Computed values

[r2SCAN+rVV10] (10-14) NiCl2 surface, top Ni atom (originally bonded to 5 Cl) carrying 1 dmae (the surface has 1 Cl fewer; dmae = 2-dimethylaminoethoxide), periodic surface cell, 1.44 nm² in area: Ni Bader charge = 1.15 e, Q_Bader(ligands, total) = -0.46 e, outward relaxation of the Ni atom = 0.22 Å, shortest surface bond of the Ni atom = 2.35 Å, remaining surface coordination of the Ni atom, ligands excluded = 4